Calculated properties

Formula; Symmetry; System; Method; Remark; Result
CoSi2; Fm-3m; Os solute, Δμi ≤ 0 and vacancy E_f ≥ 0 as the only bounds on the rich limits, no limits from other compounds; optB86b-vdW on r²SCAN geometries; not checked against measurements; "equilibrium activation energy of diffusion as an interstitial, from its most stable site (Co-rich) 2.75 eV; equilibrium activation energy of diffusion as an interstitial, from its most stable site (Si-rich) 3.03 eV"
interstitial O near the interface of SiO2 on the polar faces of Al0.25Ga0.75N; -; 0.4 Å into the amorphous SiO2 from interface 2, the N face, (000-1), of Al0.25Ga0.75N against SiO2, bonded to 1 N + 1 Si at charge +1, bonded to 1 Al + 1 Ga + 1 Si at charge -2; HSE06 hybrid DFT; "one site in one model; this method missed its lab check"; isotropic N-14 hyperfine coupling of the atom with the most spin (charge state +1) 36.2 MHz
non-crystalline In–Ga–Zn oxide with [In]:[Ga]:[Zn] = 1:4:1; -; "O atom (neighbours Ga at 1.85 Å (which has 4 O), Ga at 1.92 Å (5 O), Ga at 2.09 Å (5 O); 3.06 Å from the defect) at an O vacancy holding one H (charge +1; as H on metal; the missing O was bonded to 1 In, 1 Ga and 1 Zn; nearest metals Ga at 1.9 Å, In at 2.2 Å, Zn at 2.2 Å, Ga at 3.4 Å and Ga at 3.6 Å)"; r²SCAN ΔSCF; "not checked against measurements; a learned potential made the glass; without the cell's charged background, about 0.2 eV higher per unit of positive charge"; core-level O 1s binding-energy shift (relative to its element's mean in the defect-free film) 0.26 eV
amorphous In-Zn oxide (In:Zn = 1:5); -; "O atom (bonded to 1 In and 3 Zn; 2.96 Å from the defect) at an O vacancy holding one H (charge -1; as H on metal; the missing O was bonded to 1 In and 3 Zn; nearest metals Zn at 1.9 Å, Zn at 2.0 Å, Zn at 2.1 Å, In at 2.6 Å and Zn at 3.1 Å)"; r2SCAN meta-GGA; "such values missed their lab check; a learned potential made the glass; metals trap two of the electrons, and in HSE06 such forms are almost never as stable as charge +1"; "quadrupole coupling C_Q of ¹⁷O 2.63 MHz; field-gradient asymmetry η 0.27"